{"formula": "HfO₂", "sg": "No. 29", "case": "defect pair of a carbon-on-oxygen substitution and a tantalum-on-hafnium substitution, defect charge -1, O site with CN = 4, C1 point symmetry", "xc": "DFT (r2SCAN)", "bond length C-Ta (at the defect) [Å]": 1.931, "net spin moment [μB]": 0}